1. wurtzite gallium nitride, boron on the gallium site complexed with beryllium in an interstitial position (B_{Ga}–Beᵢ), charge 0, C1 but nearly Cs symmetry, local vibrational mode: the highest of 13, mainly a stretch of N-B: DFT-r2SCAN ω_harm 1184 cm^-1, mode wavenumber in the harmonic approximation (defect B as B-10 rather than B-11) 1218 cm^-1, harmonic LVM frequency for ¹⁵N instead of ¹⁴N at one nitrogen located 1.43 Å from the defect boron 1170 cm^-1
2. 2H-tungsten diselenide, phosphorus on the selenium site complexed with rhenium on the tungsten site (PSe–ReW), 2H polytype, at the measured lattice, charge 0, Cs symmetry, local vibrational mode: the highest of 3: DFT-HSE06 ω_harm 394 cm^-1
3. H/Si(001)-(2×1) (fully covered apart from the reacting sites), band of the symmetric Si-H stretch of SiH3 bonded to Ge (one mode per cell) at the reacting site after the step SiH3CH3(g) → SiH3* + CH3* (at the two atoms of one dimer (bare Si and bare Ge)), in-plane cell area of 2.4 nm²: DFT-PBEsol (remark: the product may have lower forms) harmonic vibrational wavenumber ν̃ 2129 cm^-1
4. (10-10) surface of β-Si₃N₄ bearing 4.5 NH₂ and 4.5 NH per square nanometer, band of the antisymmetric N-H stretch of weakly hydrogen-bonded NH2 bonded to Si (one mode per cell) at the reacting site after the step N-H* + Hf(NMe2)4 → N-Hf(NMe2)3* + HNMe2, in-plane cell area of 1.3 nm²: r2SCAN+rVV10 (remark: such values missed their lab check in r2SCAN+rVV10; the product may have lower forms) harmonic vibrational wavenumber ν̃ 3520 cm^-1, harmonic wavenumber after deuteration (H → D) 2588 cm^-1
5. low-cristobalite SiO₂(101) (single-silanol coverage: 4.9 nm⁻²), band of the Zr-O stretch of O bonded to Hf and Zr (mixed with the Hf-O stretch of O bonded to Hf and Zr; one mode per cell) at the reacting site after the step Hf-O-H* + ZrCl4 → Hf-O-ZrCl3* + HCl (earlier: HfCl4 binds at O-H and loses Cl as HCl, then H2O replaces the grafted group's Cl with OH, releasing HCl (three times)), in-plane cell area of 1.6 nm²: rev-vdW-DF2 (remark: such values missed their lab check in r2SCAN+rVV10; the product may have lower forms; less sure, as it couples to atoms that were held) harmonic vibrational wavenumber ν̃ 606 cm^-1
6. hydroxylated (0001) face of La₂O₃ in the hexagonal phase with an areal density of 10.0 OH per nm², band of the O-H stretch of hydrogen-bonded OH bonded to Hf and two La (one mode per cell) at the reacting site after the step O-HfCl3* + H2O → O-HfCl2(OH)* + HCl (earlier: HfCl4 binds at O-H and loses Cl as HCl), in-plane cell area of 1.2 nm²: r2SCAN+rVV10 (remark: such values missed their lab check in r2SCAN+rVV10; one of several forms of this termination; the product may have lower forms) harmonic vibrational wavenumber ν̃ 3570 cm^-1, harmonic wavenumber after deuteration (H → D) 2598 cm^-1
7. uncovered (0001) face of ruthenium, band of the C-H stretch of CH3 bonded to Ru and Si (the higher in wavenumber of 2 such; 2 modes per cell) at the reacting site before the step SiMe3* → SiMe2* + Me* (earlier: SiMe3(NMe2) dissociates at its bond to NMe2), in-plane cell area of 1.0 nm²: r2SCAN+rVV10 (remark: such values missed their lab check in r2SCAN+rVV10) intensity-weighted centroid of the harmonic frequencies 3022 cm^-1, fundamental frequency in the Morse oscillator model 2861 cm^-1, harmonic wavenumber after deuteration (H → D) 2192 cm^-1
8. zinc-blende gallium arsenide (F-43m), beryllium on the gallium site complexed with selenium on the arsenic site (BeGa–SeAs), charge 0, C3v symmetry, local vibrational mode: the 2nd highest of 2: DFT-r2SCAN ω_harm 371 cm^-1, harmonic mode frequency ω (64-site supercell, Brillouin zone sampled at one point) 368 cm^-1
9. hydroxylated (-111) face of monoclinic-phase HfO₂ with singly coordinated OH at 2.3 nm⁻² and bridging OH at 2.3 nm⁻², band of the Al-C stretch of CH3 bonded to Al and Hf (mixed with the Al-O stretch of OH bonded to Al and Hf; one mode per cell) at the reacting site after the step O-H* + AlMe3 → O-AlMe2* + CH4, in-plane cell area of 1.3 nm²: r2SCAN+rVV10 (remark: such values missed their lab check in r2SCAN+rVV10; the product may have lower forms) harmonic vibrational wavenumber ν̃ 531 cm^-1
10. one-third dissociated H₂S monolayer on zinc-blende ZnS(110) (one molecule per surface Zn, fragments SH and H), loss peak (mostly the S-H stretch of hydrogen-bonded SH2 bonded to Zn) in the infrared difference spectrum (after less before, reacting groups only, field normal to the surface, 20 cm-1 line width) of the step S-H* + HfCl4 → S-HfCl3* + HCl, in-plane cell area of 1.2 nm²: r2SCAN+rVV10 (remark: the product may have lower forms) harmonic vibrational wavenumber ν̃ 2259 cm^-1
11. 4H-SiC (P63mc), Al on Si's site next to interstitial O, 4H polytype, charge +1, Cs symmetry, local vibrational mode: the 3rd highest of 4, mainly a stretch of Si-O, in a phonon gap: DFT-r2SCAN (remark: its lab check passed, but had no case like this) ω_harm 686 cm^-1, harmonic vibrational frequency with ¹⁸O substituted for ¹⁶O at the defect O atom 680 cm^-1, harmonic frequency with ¹³C replacing one ¹²C atom 1.97 Å from the defect's Al 681 cm^-1
12. bare Mo(110), band of the antisymmetric Si-C stretch of CH3 bonded to Mo and Si (one mode per cell) at the reacting site after the step SiMe3(NMe2) → SiMe3* + NMe2*, 1.1 nm² cell: r2SCAN+rVV10 (remark: such values missed their lab check in r2SCAN+rVV10; the product may have lower forms) harmonic vibrational wavenumber ν̃ 640 cm^-1
13. bixbyite In2O3 (Ia-3), Be on In's site, charge -1, C1 symmetry, local vibrational mode: the 2nd highest of 3 found about its light atoms: RPBE at r2SCAN's lattice (remark: its lab check passed, but had no case like this) ω_harm 743 cm^-1
14. amorphous InGaZnO₄ with 6.9 OH/nm², band of the W-F stretch of F bonded to W (the lower in wavenumber of 2 such; one mode per cell) at the reacting site after the step O-H* + O-WF5* → (O)2WF4* + HF (earlier: WF6 binds at O-H and loses F as HF), in-plane cell area of 1.2 nm²: DFT-PBEsol (remark: such values missed their lab check in r2SCAN+rVV10; one small patch, and a learned potential made the glass; the product may have lower forms) harmonic vibrational wavenumber ν̃ 605 cm^-1
15. bare rutile SnO2(110), band of the Mo-O stretch of O bonded to Mo and Sn (one mode per cell) at the reacting site after the step MoO2Cl2 → MoO2Cl* + Cl*, 1.3 nm² cell: DFT-PBEsol (remark: such values missed their lab check in r2SCAN+rVV10; the product may have lower forms) harmonic vibrational wavenumber ν̃ 779 cm^-1
16. zinc-blende SiGe, phosphorus on the germanium site complexed with oxygen in an interstitial position (P_{Ge}–Oᵢ), an ordered alloy, charge +1, Cs symmetry, local vibrational mode: the 3rd highest of 7, mainly a stretch of Si-P: RPBE at r2SCAN's lattice harmonic mode frequency ω (64-site supercell, Brillouin zone sampled at one point) 456 cm^-1
17. clean β-Ga₂O₃(010) surface, band of the antisymmetric C-H stretch of CH3 bonded to N (mixed with the C-H stretch of CH3 bonded to Si; the lower in wavenumber of 2 such; 2 modes per cell) at the reacting site after the step SiMe3(NMe2) → SiMe3* + NMe2*, in-plane cell area of 1.4 nm²: rev-vdW-DF2 (remark: such values missed their lab check in r2SCAN+rVV10; the product may have lower forms) intensity-weighted centroid of the harmonic frequencies 2987 cm^-1
18. monoclinic ZrO2 (P21/c), Nb on Zr's site next to interstitial H, charge +1, C1 symmetry, local vibrational mode: the 2nd highest of 2, a bend or wag of H across its bond to O: PBEsol at r2SCAN's lattice ω_harm 910 cm^-1
19. uncovered (111) face of iridium, band of the skeletal bend at CH bonded to two C and Ir (mixed with the Ir-C stretch of CH bonded to two C and Ir; the 2nd highest in wavenumber of 4 such; one mode per cell) at the reacting site after the step RuCp2 → Ru(C5H5)* + C5H5*, in-plane cell area of 1.0 nm²: DFT-PBEsol (remark: such values missed their lab check in r2SCAN+rVV10; the product may have lower forms) harmonic vibrational wavenumber ν̃ 634 cm^-1
20. amorphous Al₂O₃ with 7.2 OH/nm², band of the bend of OH bonded to Al (mixed with the antisymmetric Al-O stretch of OH bonded to three Al; the lower in wavenumber of 2 such; one mode per cell), in-plane cell area of 1.1 nm²: r2SCAN+rVV10 (remark: such values missed their lab check in r2SCAN+rVV10; one small patch, and a learned potential made the glass; less sure, as it couples to atoms that were held) harmonic vibrational wavenumber ν̃ 660 cm^-1
21. hydroxylated wurtzite ZnO(0001), with 5.6 bridging OH per nm², band of the Zn-O stretch of OH bonded to Mo and Zn (one mode per cell) at the reacting site after the step O-H* + MoO2Cl2 → O-MoO2Cl* + HCl, 1.1 nm² cell: DFT-PBEsol (remark: such values missed their lab check in r2SCAN+rVV10; the slab has an unscreened polarization field; the product may have lower forms) harmonic vibrational wavenumber ν̃ 347 cm^-1
22. HfZrO4 (Pc), N on O's site next to Sr on Hf's site, polar orthorhombic phase, Hf and Zr in alternate (001) planes, charge +1, at a 3-fold site of O, C1 symmetry, local vibrational mode: the only one: PBEsol at r2SCAN's lattice (remark: its lab check passed, but had no case like this) ω_harm 900 cm^-1
23. zinc-blende CdTe (F-43m), Ag on Cd's site next to Na on Cd's site, charge 0, Cs symmetry, local vibrational mode: the 2nd highest of 4 found about its light atoms, mostly of atoms other than the defect's Na: DFT-r2SCAN (remark: may lie within the host's longitudinal optical band) ω_harm 166 cm^-1, harmonic mode frequency ω (64-site supercell, Brillouin zone sampled at one point) 169 cm^-1
24. p(2×2) asymmetric-dimer phase of bare Ge(100), band of the Ge-Cl stretch of Cl bonded to Ge (one mode per cell) at the reacting site before the step MoO2Cl* → MoO2* + Cl* (earlier: MoO2Cl2 dissociates at its bond to Cl), in-plane cell area of 1.3 nm²: rev-vdW-DF2 harmonic vibrational wavenumber ν̃ 352 cm^-1